1. Cl impurity at the fcc Ir Σ9 (221)[1-10] symmetric tilt GB, solute coverage 1.13 atoms/nm²: DFT-PBEsol (remark: the same calculation in r2SCAN missed its lab check) energy change on moving the solute from its most stable bulk Ir site to the most stable segregation site (negative if bound) -1.79 eV
2. antipolar orthorhombic (Pbca) ZrO2 with Si on 12.5% of the cation sites, with the dopants filling adjacent cation planes in turn, normal to the polar phase's c axis, Zr28Si4O64 cell at its equilibrium lattice parameters: DFT-PBEsol (remark: not checked against measurements; the monoclinic phase is strongly distorted) energy relative to the monoclinic phase 75.6 meV per formula unit
3. AlN glass, reaction Al-N + NH3 → Al-NH2 + H-N of one molecule with one Al-N bond, at one 1.86 Å bond picked for a low product, with the attacked Al bonded to 4 N, and the leaving N to 4 Al at angles of 94°, 101° and 139° to the bond: PBE0-D3(BJ) on r2SCAN+rVV10 geometries (remark: barely checked against measurements; a learned potential made the glass; other bonds change too; probably about 0.2 eV too low, to judge by coupled cluster on molecules; the search is unsure in glasses with a metal; next to no barrier is left with zero-point energy; the attacked bond doesn't fully break) barrier to reaction from the molecule's energetically most favourable state beside the bond 0.14 eV
4. single W adatom on Cl-terminated Si(111) (one Cl per surface Si atom): rev-vdW-DF2 (remark: the same calculation in r2SCAN+rVV10 missed its lab check on barriers; assumes that the spin changes freely along the path) surface migration energy by the hopping mechanism, easiest direction 1.977 eV
5. amorphous In-Ga-Zn-O (In:Ga:Zn = 3:1:2), Zn atom (neighbours O at 1.92, 1.92 and 2.00 Å; nearest metal Ga at 2.88 Å; 2.09 Å from the defect) at an O vacancy (charge +1; the missing O was bonded to 1 In and 2 Zn; nearest metals In at 2.0 Å, Zn at 2.1 Å, Zn at 2.2 Å, In at 3.3 Å and Ga at 3.5 Å): HSE06 on r2SCAN geometries (remark: not checked against measurements; a learned potential made the glass; the isotropic part lacks core polarization; this form is never the stable one in HSE06) a_iso(⁶⁷Zn) 64.2 MHz, smallest-magnitude principal value of the ⁶⁷Zn hyperfine tensor 58.7 MHz, zinc-67 principal hyperfine parameter A of intermediate magnitude 59.8 MHz, zinc-67 principal hyperfine parameter A of largest magnitude 74.1 MHz
6. W(c-CCHCHCHCH)* → W* + c-CCHCHCHCH* on W(110): harmonic transition-state theory on RPBE//rev-vdW-DF2 (remark: no saddle, and the path may rise further) log10(k1/s⁻¹), forward step, T = 200 °C 7.5, log10(k1/s⁻¹), forward step, T = 300 °C 8.3, log10(k1/s⁻¹), forward step, T = 400 °C 8.9, log10 kb (s⁻¹ per site, unit coverages) at 300 °C 8.5
7. C in Fd-3m, cubic, cleavage fracture on (100) planes, fracture between adjacent planes of atoms initially 0.89 Å apart: DFT (r2SCAN) (remark: on a k-mesh that may miss the band edges) theoretical energy gap Eg with the separation across the cleavage plane rigidly increased by 0.15 Å 4.01 eV, theoretical energy gap Eg with the separation across the cleavage plane rigidly increased by 0.3 Å 3.09 eV, theoretical energy gap Eg with the separation across the cleavage plane rigidly increased by 0.45 Å 1.74 eV, theoretical energy gap Eg with the separation across the cleavage plane rigidly increased by 0.56 Å 0.66 eV, theoretical energy gap Eg with the separation across the cleavage plane rigidly increased by 0.6 Å 0.25 eV, theoretical energy gap Eg with the separation across the cleavage plane rigidly increased by 0.8 Å 0.00 eV
8. cubic Dy2O3, Zr on the Dy site (Zr(Dy)), Wyckoff 8a site with 6 O neighbours, mean distance 2.28 Å, under the most favourable growth conditions, Δμ_Zr = -0.18 eV and Δμ_Dy = -1.01 eV relative to the elemental phases: r2SCAN with HSE06 band edges (remark: the guest's 4f shell is frozen; not checked against measurements) formation energy at the VBM for charge state +1 -4.35 eV, formation energy at the VBM for charge state -1 5.99 eV, defect formation energy E^f for a mid-gap Fermi level -1.63 eV
9. β-Si3N4 in P6_3/m, hexagonal, vacancy–Si complex (V(N)–Si(N)), ground-state configuration in each charge state: DD-r2SCAN (remark: the supercell may bias an open shell's anisotropy; not checked against measurements) minimum principal component of the elastic dipole tensor, charge state +1, Fermi level at the valence band maximum (positive for expansion) 5.0 eV, second-largest principal value of the elastic dipole tensor Pij at q = +1 with the Fermi level at the valence band edge (positive sign for expansion) 18.9 eV, highest principal component of the elastic dipole tensor, P_max (charge state +1, Fermi level at the valence band maximum, positive for expansion of the host) 26.6 eV
10. decomposition step of surface-bound cyclic C(CH2CH3)CH2CH2CH2CH2 to cyclic C(CH2CH3)CH2CH2CH2CH plus adsorbed H on Ru(0001): r2SCAN+rVV10//rev-vdW-DF2 (remark: the same calculation in rev-vdW-DF2 missed its lab check; the saddle is mainly another motion than the bond's breaking) Ea from the adsorbed reactant 0.21 eV
11. intermediate in the aqueous cleavage of the Si-Ge bond of Si(OSiH3)(GeH3)2-GeH3 (a cluster model of SiGe under its native oxide) by water, 3 further explicit waters, in pure water, direct path with no adduct; at this point: with the bond broken and a new group on the center: B3LYP-D4/C-PCM distance between the central Si and the leaving Ge 4.108 Å
12. aqueous conversion of [Ni(C4H3O6)(H2O)3]⁻ (octahedral, triplet, ligand bound by 1 alcohol O and 2 carboxyl O, protonated at alcohol O) to [Ni(C4H3O6)(H2O)3]⁻ (octahedral, triplet, ligand bound by 1 alcohol O, 1 alcohol OH and 1 carboxyl O, protonated at coordinated alcohol O), ligand, in any protonation state: L-tartrate: LC-ωPBE-D3(BJ)/SMD//B3LYP-D4 with no outer waters (remark: not checked against measurements) standard-state Gibbs free energy change (25 °C) 3.6 kJ/mol
13. alpha-quartz SiO2, F–Al complex (F(i)–Al(Si)), charge state +1, total spin 1/2, approximate point group C1: PBEsol on HSE06 geometries (remark: a lower, rearranged state exists; HSE06, which gave the structure, may spread the hole too far) summed spin population Σρ(Al) -0.01 electrons, summed spin population Σρ(F) 0.00 electrons, summed spin population Σρ(O) 1.02 electrons, summed spin population Σρ(Si) -0.01 electrons
14. gas-phase reaction Ba(Me-amd)2 → Ba(Me-amd) + Me-amd, Me-amd: N,N'-dimethylacetamidinato: ωB97M(2)//PBE0-D3(BJ) (remark: not checked against measurements) bond dissociation energy at 298 K (as an enthalpy) 372.8 kJ/mol
15. freestanding (001)-oriented brookite (Pbca) TiO2 film 6 cation layers thick, hkl for a 9.2 × 5.4 × 5.1 Å cell, ε_biax = -2%, bare: r2SCAN on r2SCAN+rVV10 geometries (remark: not checked against measurements) γ_surf (mean of both faces, relative to the equally strained crystal) 1.16 J m⁻², unsigned vacuum potential jump ΔV_vac between opposite faces 0.00 eV
16. ScF3(100) at its fivefold site, reaction Sc* + 3 F* + 3 HBr(g) → Sc vacancy + ScBr3(g) + 3 HF(g) at a top Sc atom (originally bonded to 5 F), 1.62 nm^2 surface supercell: HSE06-D3(BJ)//r2SCAN+rVV10 (remark: r2SCAN+rVV10 missed its lab check on which materials etch; the vacancy's form may be peculiar to r2SCAN+rVV10) ΔE_rxn per atom removed (overall reaction) 5.92 eV
17. amorphous In-Ga-Zn oxide (In:Ga:Zn = 1:2:1), In atom (bonded to 6 O at 2.05 to 2.26 Å), defect-free, quenched sample 1: LAK on r2SCAN geometries (remark: such values missed their lab check, which had only other elements; a learned potential made the glass) C_Q(¹¹⁵In) -205 MHz
18. gas-phase reaction TiMe4 + H2O → TiMe3(OH) + CH4: CCSD(T)//PBE0-D3(BJ) (remark: not checked against measurements; the barrier from the reactants' complex may be much higher) one-step barrier height in enthalpy at 298 K with respect to the free reactants 7.6 kJ/mol
19. BuPO3H2 adsorbed on TiN(111), with a full layer of NH in the places of the next N, coverage 0.68 per nm², intact: r2SCAN+rVV10 (remark: an idealized termination) adsorbate charge state from Bader charge analysis (net charge, electron gain negative) -0.07 e, work function change upon adsorption 0.26 eV
20. NiBe in Pm-3m, cubic, r2SCAN-relaxed structure: hybrid DFT (HSE06) (remark: the lattice has imaginary phonons at 295 K in one or more functionals) ρλ at constant λ 9.00 ×10⁻¹⁶ Ω m²
21. Mo_W point defect in suspended monolayer 2H-WSe2: hybrid DFT (HSE06) (remark: not checked against measurements) E_f (q = 0) relative to bcc Mo and bcc W -0.38 eV
22. oxygen vacancy in amorphous In–Ga–Zn–O (In:Ga:Zn = 3:2:1), EF at CBM, ½O2 as reference state, 174-atom structure no. 6: hybrid DFT (HSE06) (remark: a learned potential made the glass; not checked against measurements) formation energy of the energetically most favourable site, charge +2 1.88 eV, formation energy of the energetically most favourable site, charge 0 2.56 eV
23. CHCHCHCHCO(ads) → CCHCHCHCO(ads) + H(ads) on the Co(0001) surface: harmonic transition-state theory on RPBE//rev-vdW-DF2 log10(k1/s⁻¹), forward step, T = 200 °C 9.4, log10(k1/s⁻¹), forward step, T = 300 °C 10.1, log10(k1/s⁻¹), forward step, T = 400 °C 10.6, log10 kb (s⁻¹ per site, unit coverages) at 300 °C 8.7
24. O vacancy near the interface of HfO2/SiO2 on Si(001), 2.6 Å into the amorphous SiO2 from interface 3, the second interface of SiO2 with HfO2, at a site bonded to 1 Hf + 1 Si: DFT (r2SCAN) (remark: one site in one model; the same calculation in HSE06 missed its lab check) effective correlation energy U for defect charge q = +1 0.20 eV